Within DFT-r2SCAN, TaCuGa₂ [P4/mmm, no. 123] is found to have a density of Ta d states at the Fermi level of 0.457 per eV per Ta atom.